Calculations on IrMn3 (P6_3/mmc, #194) (ε_[1-100] = +3%, uniaxial) with PBE yield a near-Fermi-level density of states (DOS, window half-width ≈ 0.2 eV) of 1.098 states/eV per atom, a total energy per atom referenced to zero strain of 11.09 meV per atom and a uniaxial stress σ (positive in tension) of 10.45 GPa.

Calculations on PdReTe4 (P-3m1) (at 3 GPa) with rev-vdW-DF2 yield a near-Fermi-level density of states (DOS, window half-width ≈ 0.2 eV) of 0.888 states/eV per atom.

Calculations on GaMo6As (Pm-3, #200) with PBE (remark: doubtful) yield a near-Fermi-level density of states (DOS, window half-width ≈ 0.2 eV) of 0.470 states/eV per atom.

With TPSS, we obtain for SnCd2Se2Te (Immm) a near-Fermi-level density of states (DOS, window half-width ≈ 0.2 eV) of 0.192 states/eV per atom.